Computed values

| Crystal | Symmetry | System | Theory | Remark | Result |
|---|---|---|---|---|---|
| orthorhombic AuTa5 (100) surface | Cmmm, orthorhombic | 3.4 Å film | MS-B86bl | doubtful | density of states within about 0.2 eV of the Fermi level 1.220 states/eV per atom |
| monoclinic SnVS4 (001) surface | P21/c, monoclinic | 12.4 Å film | vdW-DF-cx | - | density of states within about 0.2 eV of the Fermi level 0.368 states/eV per atom; spin polarisation near the Fermi level 26.46 %; largest spin moment on one atom 1.555 μB |
| rhombohedral calcium hafnate (0001) surface | R-3, rhombohedral | 10.1 Å film | DFT-HSE06 | - | electron affinity 0.59 eV |
| Sr2OTe | Cmcm | - | DFT (LDA) | doubtful: it includes the strain energy of another functional's geometry | energy of formation -2.31 eV per atom |
| WSTe | - | sheet | EV93 | doubtful | electron affinity 4.00 eV |
| Pd2NiAu3Sn6 | C2/m | - | DFT-HSE06 | doubtful: it includes the strain energy of another functional's geometry | energy of formation -0.34 eV per atom |
| LaBi2Sb2 | Cmcm | (100) surface, 9.0 Å film | DFT-r2SCAN | doubtful: it includes the strain energy of another functional's geometry | surface energy 0.49 J/m² |
| IrPdSi2 | P21/m | (010) surface, 7.0 Å film | DFT-PBEsol | - | surface energy 2.08 J/m² |
| hexagonal Mo2SSe2Te | P-6m2, hexagonal | neutral Mo-on-Se antisite (site 1 of 2), 36-atom cell, from the pure elements | N12 | doubtful: it includes the strain energy of another functional's geometry | defect formation energy 4.79 eV |
| tetragonal Zr8La | I4/mmm, tetragonal | - | DFT-r2SCAN | - | density of states within about 0.2 eV of the Fermi level 1.387 states/eV per atom |
| tetragonal Ag5Se4 (101) surface | I4/m, tetragonal | 11.8 Å film | DFT-HSE06 | doubtful: it includes the strain energy of another functional's geometry | surface energy 0.05 J/m² |
| trigonal In2NiPt3La2 | P3m1, trigonal | - | DFT-PBEsol | without LO-TO splitting | top optical phonon 174 cm⁻¹ |